Calculated properties

[HSE] LuScCu2O2SeS in Imm2: calculated electronic band gap = 2.45 eV